We ran DFT (LDA) on monoclinic CuBrCl [P21/m] (with the lattice vectors of AgBrCl) (remark: doubtful: it relaxed to a cell whose proportions differ from the given one's by over 8%) and found that its magnetic moment is 0.00 μB per atom.
When hexagonal InNi [P63/mmc] is calculated with DFT (LDA), the density of states within about 0.4 eV of the Fermi level is 0.580 states/eV per atom.
We ran BEEF-vdW on triclinic AsSe2S3F [P1] (remark: doubtful: it relaxed to a cell whose proportions differ from the given one's by over 8%) and found that its volume is 29.3 Å³ per atom.
When orthorhombic InCo3Mg2 [Cmmm] is calculated with PBEsol+SOC, the magnetic moment is 0.12 μB per atom.
We ran PBEsol+SOC on cubic Rh6La2BC [Fm-3m] (with the lattice vectors of Sm2Rh6BC) and found that its density of states within about 0.2 eV of the Fermi level is 0.505 states/eV per atom.
We ran hybrid DFT (HSE06) on Mo2Ta2C3 [C2/m] and found that its formation energy is -0.46 eV per atom.
We ran hybrid DFT (HSE06) on alpha-zinc pyrovanadate [C2/c] ((001) in-plane biaxial strain of +1%) and found that its theoretical band gap is 4.08 eV.
When monoclinic Cd2Mg2Te3S [Cm] is calculated with DFT (r2SCAN), the electron effective mass is 0.18 electron masses.
We ran DFT (LDA) on Al4NP2As [Pmm2] (+1% uniaxial strain along [001], other dimensions held) and found that its energy relative to the unstrained cell is 0.617 meV/atom and its uniaxial stress, positive in tension is 1.243 GPa.
When hexagonal CdCaSi [P63/mmc] is calculated with optB86b-vdW, the density of states within about 0.2 eV of the Fermi level is 0.162 states/eV per atom.
We ran DFT (LDA) on paramontroseite vanadium dioxide and found that its magnetic moment is 0.33 μB per atom.
We ran PBEsol+D3(BJ) on rhombohedral Zn4BeS3Se2 [R3m] and found that its hole mass (harmonic mean over directions) is 0.377 m_e.